(Mg_Ga, O_N) defect pair at the 180° domain wall parallel to (10-10) in hexagonal wurtzite GaN, zigzag inversion domain boundary (IDB*), charge state q = 0, defect at fractional coordinates (0.333, 0.667, 0) and (-0.333, 0.333, 0) of the non-polar parent cell, one defect per 99 Å² of wall, planar wall motion
functional: r2SCAN+rVV10
remark: not checked against measurements
maximum cumulative energy rise as the domain wall passes the defect, easier direction: 3.741 eV
Ea for domain-wall motion past the defect (overall, hard direction): 3.747 eV
total barrier to moving the same area of domain wall with no defect present: 3.439 eV

ZnTe (space group F-43m), perfect screw dislocation, Burgers vector 1/2⟨110⟩, line along ⟨110⟩, lowest core structure found, dipole array with cores 21 Å apart
functional: r²SCAN
remark: not checked against measurements
core energy for a core radius of one Burgers vector: 0.279 eV/Å
dislocation line energy (core + elastic): 0.520 eV/Å
elastic energy prefactor Kb²/(4π) of the dislocation line: 0.218 eV/Å
excess volume per unit length of dislocation line: 2.9 Å³/Å

additional molybdenum atom in the amorphous W2N matrix, geometry-optimized from the largest cavities, site average
functional: r²SCAN
remark: a learned potential made the glass
QTAIM charge of Mo at the equilibrium position: 1.00 e
volume enclosed by the zero-flux surfaces around Mo at its equilibrium site: 13.6 Å3
magnetic moment of Mo at rest (not at a saddle point): 0.0 Bohr magnetons
first-neighbour distance of the Mo atom at its local energy minimum: 2.02 angstrom

single Pt adatom on one-layer WSe2
functional: transition-state theory on r2SCAN+rVV10
remark: this method missed its lab check on barriers
hopping rate per path in the easiest direction at 25 °C: 470 s⁻¹
hopping rate per path in the easiest direction at 100 °C: 51000 s⁻¹
hopping rate per path in the easiest direction at 250 °C: 1.1e+07 s⁻¹
hopping rate per path in the easiest direction at 400 °C: 2e+08 s⁻¹

vacancy-compensated La-doped HfO2 (monoclinic, P21/c) with 12.5% La on cation sites and 3.12% vacancies on O sites, stress-free, Hf28La4O62 SQS supercell, one configuration
functional: r2SCAN+rVV10
mean static relative permittivity at constant strain: 18.5
lowest principal clamped static permittivity ε^S: 16.0
intermediate principal value of the clamped static dielectric tensor: 19.0
largest principal static εr at constant strain: 20.5

reaction Ru(C6H6)(tmm)* + O* → Ru(tmm)* + cyclo[CH(O)CHCHCHCHCH]* on Ru(0001), tmm: trimethylenemethane
functional: RPBE//rev-vdW-DF2
remark: this method puts whole depositions too far uphill
ΔEr (each adsorbed species calculated separately): -0.55 eV

the reaction cyclo[CCHCH(O)CHCHCH]* + O* → cyclo[CCCH(O)CHCHCH]* + OH* on Mo(110)
functional: RPBE//rev-vdW-DF2
E_act vs. separately adsorbed reactants: 1.96 eV

bare W(110), tetrakis(ethylmethylamido)hafnium adsorbed on a full inhibitor layer of trimethoxy(propyl)silane (bound by Si(nPr)(OMe)3 → SiC5H13O2* + CH2O* + ½ H2; 2.0 per nm²), 1.48 nm² cell
functional: optB88-vdW//r2SCAN+rVV10
remark: not checked against measurements
energy change on adsorption of the intact molecule (negative if bound): -1.26 eV

bare TiN(100) surface, reaction MoF6 → MoF5* + F* at a full inhibitor layer of acetic acid (bound by AcOH → C2H3O2* + ½ H2; 5.6 per nm²), 1.78 nm² supercell, gas pressure 10 Pa
functional: transition-state theory on rev-vdW-DF2//r2SCAN+rVV10
remark: not checked against measurements; each molecule is taken to wait as the bound ion; from a constrained structure, not a true saddle; its electronic state is in doubt; the adsorbed precursor is ionized, so this holds only at about one per cell; the inhibitors move aside, over an unknown barrier; the top may be a constrained point on the way into the layer; with estimated vibrations
Arrhenius Ea of the reaction from the adsorbed state at 400 °C: 1.68 eV
log10(k/s⁻¹) from the adsorbed state at 400 °C: -0.8
log10(forward TOF / s⁻¹) at 400 °C, without the back reaction: -2.8

reaction dmap* → CH3N(CH3)CH2C(CH3)O* + H* on Ni-terminated δ-Ni2Si(100) (axes b < a < c), dmap: 1-dimethylamino-2-propoxide
functional: rev-vdW-DF2
C-H bond length in the transition state (breaking bond): 1.65 angstrom
absolute value of the transition-state imaginary frequency, frozen slab: 631 cm-1
net adsorbate charge at the transition state from Bader analysis: -0.80 e
ZPVE correction to the forward barrier height: -0.17 eV

TiSi2 (titanium disilicide) (space group #70), hafnium atom occupying a titanium lattice site, lattice parameters ordered a < b < c
functional: RPBE
remark: not checked against measurements
ΔEf relative to the most stable Hf site (Ti-rich limit set by E_f = 0 for a native defect): 0.00 eV
ΔEf relative to the most stable Hf site (Si-rich limit set by E_f = 0 for a native defect): 0.00 eV
formation energy above that of the most favorable Hf site, for chemical potentials at the middle of their allowed range: 0.00 eV

slab model of the tetragonal ZrO2 (112) surface (P42/nmc, free-standing, 8 cation layers), orientation given for a 3.6 × 3.6 × 5.2 Å bulk cell, each surface carrying 1 adsorbed H2O per 37 Å²
functional: LDA on r2SCAN+rVV10 geometries
remark: not checked against measurements; it may have no barrier to the lower form; sensitive to the arrangement of H; only metastable
magnitude of the vacuum-level offset between the two faces: 0.01 eV

the reaction Ru(C2H5)Cl(CO)3* → RuCl(CO)3* + C2H5* on Al-terminated RuAl(100)
functional: optB88-vdW//rev-vdW-DF2
remark: the same calculation in rev-vdW-DF2 missed its lab check
activation energy from the adsorbed reactant: 0.64 eV

tetragonal (P42/nmc) Hf0.5Zr0.5O2 with Y on 6.25% of the cation sites, Ga on 6.25% of the cation sites and compensating vacancies on 3.12% of the O sites, stress-free, one quasi-random Hf14Zr14Y2Ga2O62 cell
functional: r2SCAN+rVV10
remark: this method missed its lab check
total energy relative to the ferroelectric orthorhombic phase (Pca21): -25.2 meV per formula unit

reaction ring-C6* → chain-C6* on Al-terminated θ-CuAl2(001), chain-C6: a chain of bare carbon atoms, ring-C6: a ring of bare carbon atoms
functional: rev-vdW-DF2
stretched C–C distance of the dissociating bond in the transition state: 2.52 angstrom
absolute value of the transition-state imaginary frequency, frozen slab: 174 cm-1
ZPVE correction to the forward barrier height: -0.10 eV

OH-terminated amorphous Al2O3 (7.2 OH nm⁻²), C atom (in a molecule with no bond to the surface; bonded to 3 H and Si; C-Si 1.86 Å; one of 2 alike) of intact adsorbed SiMe3Cl, adsorbed at a surface density of 0.90 × 10¹⁴ per cm²
functional: PBEsol ΔSCF on r2SCAN+rVV10 geometries
remark: its lab check passed, but had no case like this; one small patch, and a learned potential made the glass; the surface is metastable, as it has a lower form; at best metastable, as a reacted form is lower
binding energy Eb of the carbon 1s level with respect to the vacuum level of the surface without adsorbates (calibrated to one measured line): 289.23 eV